Calculated properties

When P substituting for Al at the coincidence interface of Al-terminated θ-CuAl2(001) with N-terminated WC-type TaN(0001) (one solute atom per 1.08 nm², matched at 3:15 surface cells, rotated by 15°, TaN strained by 0.1% and -3.7%) is calculated with RPBE (remark: the same calculation in r2SCAN missed its lab check; an idealized interface, with no sites tried inside the TaN; may depend strongly on the coverage; the conductor would break within itself first; the fracture surfaces are metastable), the Rice-Wang strengthening energy per solute atom (positive = strengthening, negative = embrittling), solute remaining on the CuAl2 surface is -1.09 eV. We ran ωB97M-V//ωB97X-D3(BJ) on gas-phase ligand exchange between In(CH3)3 and TiCl4 to form In(CH3)2Cl and Ti(CH3)Cl3 and found that its κ_Eck at 100 °C for the highest-lying TS is 1, its κ_Eck at 200 °C for the highest-lying TS is 1, its κ_Eck at 300 °C for the highest-lying TS is 1 and its κ_Eck at 400 °C for the highest-lying TS is 1. When GaN, layered hexagonal, buckling suppressed by constraint, cation-site dopants Zn (8.33%) and Zr (8.33%) (lattice-matched in plane to wurtzite (0001), biaxially strained by -2%, one SQS supercell (Ga40Zn4Zr4N48)) is calculated with DFT-PBEsol (remark: not checked against measurements), the lattice parameter a is 3.162 Å and the c-axis length is 5.295 Å. When the band of the Si-O stretch of O bonded to Al and Si (mixed with the Al-O stretch of O bonded to Al and Si; one mode per cell) at the reacting site after the step O-H* + SiMe3(NMe2) → O-SiMe3* + HNMe2 on AlN(10-10), with one OH on each top Al and one H on each top N (0.9 nm² cell) is calculated with rev-vdW-DF2 (remark: not checked against measurements; the product may have lower forms), the infrared band strength per cell for out-of-plane polarisation is 230 km/mol. We ran DFT-r2SCAN on an In atom (bonded to 6 O at 2.06 to 2.30 Å) (the higher in coupling of 2 such) in amorphous InGaO_x (In/Ga = 2/1) (defect-free, melt-quenched sample 7) (remark: such values missed their lab check, which had only other elements; a learned potential made the glass) and found that its ¹¹⁵In nuclear quadrupole coupling constant (C_Q) is -182 MHz and its EFG asymmetry parameter η is 0.41. When C_i at the core of the undissociated 60° dislocation in C (space group #227) (Burgers vector 1/2⟨110⟩, line along ⟨110⟩, glide plane (111), core structure: glide set, with a 5/7 ring and its core atoms paired along the line, one defect per 10.1 Å of line) is calculated with dielectric-dependent r²SCAN hybrid on r²SCAN geometries (remark: the same calculation in r2SCAN missed its lab check in Si), the dislocation binding energy of the defect with charge 0, positive if attractive is 8.30 eV. We ran DFT-r2SCAN on the complex formed by a Cu interstitial and Sn at the Hf position in baddeleyite-type HfO2 (minimum-energy configuration at every charge state) (remark: the supercell may bias an open shell's anisotropy; not checked against measurements) and found that its dE_f/dε_∥ ((001) biaxial strain, tension positive, charge state +2, E_F = E_VBM) is -106 meV/% and its rate of change of formation energy with axial tensile strain, stress applied along [100] only, charge +2, electron chemical potential at the valence band maximum is -32 meV/%. When a Zn atom (neighbours O at 1.95, 1.97, 2.01 and 2.02 Å; nearest metal Zn at 3.01 Å; 2.14 Å from the defect) at an O vacancy (charge +2; the missing O was bonded to 1 In and 2 Zn; nearest metals Zn at 2.0 Å, Zn at 2.1 Å, In at 2.3 Å, Zn at 3.2 Å and In at 3.6 Å) in amorphous InZnO_x (In/Zn = 5/1) is calculated with LAK ΔSCF on r²SCAN geometries (remark: not checked against measurements; a learned potential made the glass; without the cell's charged background, about 0.2 eV higher per unit of positive charge), the XPS chemical shift ΔE_b of the Zn 2p level relative to its mean in the defect-free film is 0.59 eV. We ran DFT (LDA) on ZrSSe over ZrSe2 (S, Zr and Se planes from the bottom up) under AbC AbC-to-AbC BcA sliding (sites labeled bottom to top, uppercase for anions and lowercase for cations, strained to the same lattice parameter) (remark: not checked against measurements; rough, as the gap is nearly or fully closed) and found that its change in the vacuum-to-vacuum electric potential difference, top minus bottom is -103.3 mV, its switchable vertical polarization in 2D (half the absolute difference in areal dipole density between the two states) is 0.457 pC/m, its sliding energy barrier from AbC AbC stacking is 45.22 meV per unit cell, its sliding barrier per area out of AbC AbC stacking is 3.851 meV/Å^2, its sliding barrier out of AbC BcA stacking is 0.49 meV per unit cell and its peak shear stress τ_max, sliding from the AbC AbC stacking is 612 MPa. We ran PBEsol on r²SCAN geometries on the Al primary knock-on atom (PKA) in AlF3 (α-AlF3 structure, struck atom bonded to 6 F, 176-atom cell, T = 0 K, recoil about 3° off [11-20] and 38° off the nearest bond vector, passing 0.2 Å from the Al atom 4.8 Å ahead, one 61.6 eV recoil run) (remark: not checked against measurements) and found that its stored energy E_stored of the displacement damage after structural relaxation is 10.62 eV. We ran ωB97M-V/SMD//B3LYP-D4 on aqueous Ge-Si oxidation by CH3CO3H (SiGe cluster model: Ge(OH)F2-SiH3) (3 additional explicit water molecules, 1 M etchant, stepwise oxidation) (remark: this method missed its lab check; B3LYP-D4 and ωB97M-V disagree, so the saddle may be misplaced; ωB97M-V's barriers for Ge and SiGe are far above those from measured etch rates) and found that its electronic part (gas phase) of the Gibbs activation barrier at 25 °C is 56.4 kJ mol⁻¹, its implicit solvation contribution to the free energy barrier at 25 °C is 17.6 kJ mol⁻¹, its ΔZPE‡ at 25 °C is -7.6 kJ mol⁻¹, its ΔH‡_thermal (25 °C, excl. ZPE) is -2.7 kJ mol⁻¹ and its −TΔS‡ at 25 °C is 4.3 kJ mol⁻¹. We ran ωB97X-D3(BJ) on gas-phase ligand exchange between VCl4 and SiH2Cl2 to form VHCl3 and SiHCl3 and found that its entropy of the doublet transition state relative to the separated reactants at 298 K and 1 bar is -161.3 J/(mol K) and its ΔE_ZPE (doublet TS minus separated reactants) is 4.5 kJ mol⁻¹. When an added O atom (bonded to 4 Ta at 1.99 to 2.07 Å; 3.2 Å into the electrode from the electrode's outer plane) at interstitial O (3.2 Å into the electrode from the electrode's outer plane) in a stack of amorphous HfO2 between TaN(001) electrodes with 4.8 more O per nm² is calculated with DFT-r2SCAN (remark: one small model of the interface; the stack has a lower, rebuilt form; includes a wider rearrangement of the stack), the ground-state Bader charge of O is -1.27 e. When a near-interface Ge vacancy in SiO2/Si0.75Ge0.25(110) (Si0.75Ge0.25 pseudomorphic to Si) (2.8 Å from the interface 1 plane, in Si0.75Ge0.25, coordinated to 4 Si) is calculated with DFT-HSE06 (remark: one site in one model; a metastable level; the defect moves or rebonds away from this site; a nearby site is lower; a lower state of another sort isn't counted; its rebonding leaves an atom further out short of a bond; not converged with the cell's size; this method missed its lab check; includes rebonding), the vertical charge transition level above the Si0.75Ge0.25 VBM (charge -3 → -2) is 0.95 eV and the mass-weighted displacement ΔQ between charge states -2 and -3 is 14.4 amu^½ Å. We ran r²SCAN+rVV10 on r²SCAN geometries on an In atom inserted into amorphous Ta3N5 (net charge +1, Fermi energy at midgap, cell average over ground-state sites) (remark: not checked against measurements; a learned potential made the glass; charge or spin leaves the guest in some cells) and found that its incorporation energy with respect to bulk In is -0.73 eV and its dissolution energy with respect to a free In atom is -3.37 eV. When the aqueous oxidation of the Si-Si bond of Si(OH)3-SiH2PH2 (a cluster model of phosphorus-doped silicon) by H2O2 (alternative path (not the lowest found) via multi-step oxidation, 3 extra explicit waters, 1 M etchant) is calculated with ωB97M-V/C-PCM//B3LYP-D4 (remark: this method missed its lab check), the Gibbs energy of activation at 25 °C taken as the largest increase from the reactants or any preceding minimum is 108.2 kJ mol⁻¹. When the reaction Si-H + NH3 → Si-NH2 + H2 of one molecule with one Si-H bond in hydrogenated amorphous silicon, with 10% H (modelled as H12Si108) (at one 1.5 Å bond picked as typical, with the attacked Si bonded to H at 1.50, Si at 2.33, Si at 2.35 and Si at 2.48 Å, and the leaving H to 1 Si) is calculated with PBE0-D3(BJ) on r²SCAN+rVV10 geometries (remark: barely checked against measurements; a learned potential made the glass; other bonds change too; probably about 0.2 eV too low, to judge by coupled cluster on molecules; the highest of 2 saddles; the molecule is no longer intact at the start), the transition-state energy above the molecule's lowest state beside the bond is 0.56 eV. When an O vacancy near the interface of Hf0.5Zr0.5O2/SiO2 on Si(001) (0.6 Å into the amorphous SiO2 from interface 2, the first interface of SiO2 with Hf0.5Zr0.5O2, at a site bonded to 2 Si) is calculated with TASK (remark: one site in one model; one charge is only metastable; not converged with the cell's size; the same calculation in HSE06 missed its lab check), the E_t − E_v (+2/0), Si is -0.29 eV. We ran r²SCAN+rVV10 on the reaction Cl* + H* → HCl(g) (recombinative desorption) at two bonded surface atoms (In-Cl and N-H) on otherwise clean InN(11-20) surface (A = 1.40 nm² per surface cell) (remark: this method missed its lab check on barriers; no saddle was found) and found that its E_a is 2.70 eV. We ran transition-state theory on rev-vdW-DF2//r²SCAN+rVV10 on the reaction Ta-O-H* + InMe3 → Ta-O-InMe2* + CH4 (next cycle's ligand exchange; following O-H* + TaCl5 → O-TaCl4* + HCl and then O-TaCl4* + H2O → O-TaCl3(OH)* + HCl and then O-TaCl3(OH)* + H2O → O-TaCl2(OH)2* + HCl and then O-TaCl2(OH)2* + H2O → O-TaCl(OH)3* + HCl and then O-TaCl(OH)3* + H2O → O-Ta(OH)4* + HCl; the grafted Ta is bonded to one O and one OH of the surface) on α-cristobalite SiO2(101) at a hydroxyl coverage of 4.9 nm⁻² (one OH per silanol Si) (in-plane supercell area of 1.63 nm²) (remark: r2SCAN+rVV10 missed its lab check on barriers) and found that its decadic logarithm of the rate of passage over the barrier (s⁻¹ per empty site) starting from gas at 1 Torr and 400 °C is 3.9, its log_10 k(100 °C) for barrier crossing by the adsorbed reactant (k in s⁻¹) is 9.8, its log_10 k(200 °C) for barrier crossing by the adsorbed reactant (k in s⁻¹) is 10.3, its log_10 k(300 °C) for barrier crossing by the adsorbed reactant (k in s⁻¹) is 10.6 and its log_10 k(400 °C) for barrier crossing by the adsorbed reactant (k in s⁻¹) is 10.8. When Ta at the Hf position in ZrHfO4 (space group #7) (spin magnetic moments of 0 and 1 μB in charge states +1 and 0, respectively) is calculated with HISS (remark: the host also self-traps holes; such values missed their lab check), the vertical emission energy for radiative capture of a hole by the defect in charge state 0 is 4.14 eV and the E_abs for hole photoemission to the valence band from q = +1 (vertical) is 6.15 eV. We ran DFT-r2SCAN on AlAs (space group #216) (shear plane (110), shear direction [001], remaining stresses zero) and found that its Al-As bond length (most elongated bond of this type) under a shear strain of 0% is 2.457 Å, its Al-As bond length (most elongated bond of this type) under a shear strain of 1.4% is 2.465 Å, its Al-As bond length (most elongated bond of this type) under a shear strain of 3.5% is 2.476 Å, its Al-As bond length (most elongated bond of this type) under a shear strain of 7% is 2.497 Å, its Al-As bond length (most elongated bond of this type) under a shear strain of 10.5% is 2.520 Å and its Al-As bond length (most elongated bond of this type) under a shear strain of 14% is 2.546 Å. When the reaction 5 Mo(N(CH3)2)4(g) + 3 SiH3CH3(g) → Mo5Si3(s) + 20 CH3NCH2(g) + 13 H2(g) + 3 CH4(g) is calculated with r²SCAN+rVV10//rev-vdW-DF2 (remark: this method missed its lab check, putting depositions too far uphill), the reaction energy from total electronic energies is 14.01 eV, the Gibbs free energy of reaction at 200 °C and 1 bar partial pressure of each gas is -8.15 eV, the Gibbs free energy of reaction at 300 °C and 1 bar partial pressure of each gas is -12.08 eV and the Gibbs free energy of reaction at 400 °C and 1 bar partial pressure of each gas is -16.02 eV. We ran HSE06-D3(BJ)//r²SCAN+rVV10 on the ligand transfer F* + Ga(CH3)3 → CH3* + GaF(CH3)2, which hands CH3 to a top Mg atom (originally bonded to 5 F) on MgF2 (110) (surface area of 1.58 nm² per cell) (remark: r2SCAN+rVV10 missed its lab check on barriers; a higher saddle may lie on the way; a lower path may exist; no saddle was found; the ligand ends on another atom) and found that its overall energy barrier, desorption included (largest energy rise from any state to any later state) is 2.62 eV. We ran DFT-HSE06 on the complex formed by Ga at the Mg position and B at the Mg position in MgO (charge +1, spin 1/2, about Cs symmetry, nucleus: O with 1 B at 1.53 Å and 5 Mg at 2.09 to 2.40 Å, 1.53 Å from the atom with the most spin, mean of 2 alike) (remark: this charge is never the stable one) and found that its ¹⁷O HFC principal value A_ii (lowest in magnitude) is -56.2 MHz, its principal component of A(¹⁷O) with the second-largest magnitude is -56.6 MHz, its principal component of A(¹⁷O) with the largest absolute value is -74.8 MHz and its core contribution to the ¹⁷O Fermi contact term is 2.90 MHz. When an unsupported 6-cation-layer (100) slab cleaved from ferroelectric o-Hf0.5Zr0.5O2 (Pca21) (polar axis ∥ c, Hf–Zr alternating planes, 1×2 cell, bare, 2 Sc on Hf and 1 V_O per 51 Å² cell, dopants at the outermost cation layer of the lower-vacuum-level face (as found before doping)) is calculated with LDA on r²SCAN+rVV10 geometries (remark: the same calculation in r2SCAN+rVV10 missed its lab check; the doped film is only metastable with the dopants in the middle; includes a rearrangement of a face with the dopants in the middle), the E_seg relative to the middle of the film (negative means favorable) is -0.707 eV per Sc. We ran DFT-r2SCAN on a Zn atom (with a share of the trapped electrons; neighbours O at 1.97, 2.03 and 2.11 Å; nearest metal In at 2.71 Å; 2.46 Å from the defect) at an O vacancy holding one H (charge -1; as H on metal; the missing O was bonded to 1 Ga and 3 Zn; nearest metals Zn at 1.7 Å, Ga at 2.1 Å, Zn at 2.5 Å, Zn at 2.8 Å and In at 2.8 Å) in amorphous 2:1:2 indium-gallium-zinc oxide (remark: a learned potential made the glass; it may ionize in a larger cell; metals trap two of the electrons, and in HSE06 such forms are almost never as stable as charge +1) and found that its number of s electrons gained within the atom's sphere on introducing the defect is 0.06. We ran HISS on the complex formed by the O vacancy and S at the O position in beta-Ga2O3 (space group #12) (first O site 3-coordinate by Ga, mean 1.91 Å, second O site 3-coordinate by Ga, mean 1.87 Å, spin-only moments 1 μB (charge +1) and 0 μB (charge 0), charge +1 in a higher-lying local minimum) (remark: one charge is never the lowest (negative U); such barriers missed their lab check, and real ones can be far lower) and found that its E_b,n (classical, CC diagram, q = +1 before capture) is 0.29 eV and its Marcus activation energy for electron capture by the defect in charge state +1 is 0.35 eV. When a Zn atom (bonded to 4 O; 3.95 Å from the defect) at an O vacancy holding two H (charge +2; as one H on metal and a hydroxyl; the missing O was bonded to 1 Ga and 3 Zn; nearest metals Ga at 1.7 Å, Zn at 2.1 Å, Zn at 2.1 Å, Zn at 2.3 Å and Zn at 3.4 Å) in amorphous GaZnO_x (Ga/Zn = 1/5) is calculated with HSE06 on r²SCAN geometries (remark: such values missed their lab check; a learned potential made the glass), the C_Q (e²qQ/h) of ⁶⁷Zn is -21.6 MHz. We ran RPBE//r²SCAN+rVV10 on the reaction Zr* + 4 F* + 4 C2H6(g) → Zr vacancy + Zr(C2H5)4(g) + 4 HF(g) at a top Zr atom (originally bonded to 6 F) on amorphous ZrF4 (1.39 nm² cell) (remark: r2SCAN+rVV10 missed its lab check on which materials etch; one site of one small amorphous model) and found that its ΔE_rxn per atom removed (overall reaction) is 11.69 eV. When an O atom (neighbours Ga at 1.77 Å (which has 4 O), Zn at 1.89 Å (3 O), Zn at 1.97 Å (4 O); 2.94 Å from the defect) at an O vacancy (charge +2; the missing O was bonded to 3 Ga; nearest metals Ga at 2.3 Å, Ga at 2.3 Å, Ga at 2.9 Å, Zn at 3.0 Å and Ga at 3.0 Å) in amorphous 1:4:1 indium-gallium-zinc oxide is calculated with HSE06 ΔSCF on r²SCAN geometries (remark: not checked against measurements; a learned potential made the glass; includes a lasting rearrangement of the glass; without the cell's charged background, about 0.2 eV higher per unit of positive charge), the XPS chemical shift ΔE_b of the O 1s level relative to its mean in the defect-free film is 0.23 eV. When a C atom (bonded to 3 H and O) of intact adsorbed MeOH on bare zinc-blende ZnS(110) (coverage 0.82 × 10¹⁴ cm⁻²) is calculated with r²SCAN ΔSCF on r²SCAN+rVV10 geometries (remark: not checked against measurements), the C 1s BE shift referenced to C with 3 H and one O as bonded neighbours in methanol vapour is -0.42 eV, the initial-state part of the C 1s shift (relative to C bonded to 3 H and O in gaseous MeOH) is 1.14 eV and the final-state (screening) part of the C 1s shift (relative to C bonded to 3 H and O in gaseous MeOH) is -1.56 eV.